DFT results

Calculations on N2/Ru(0001), clean surface (molecular adsorption, coverage 0.99 nm⁻²) with vdW-DF2 yield a d_min(N_ads-Ru_surf) of 2.05 Å.